Calculated properties

With EAM (force field), we obtain for intermetallic TiTaFeCo (F-43m, No. 216) (-3% biaxial strain in the (001) plane, other dimensions held) an energy relative to the unstrained cell of 27.99 meV/atom and a mean in-plane stress, positive in tension of -11.58 GPa.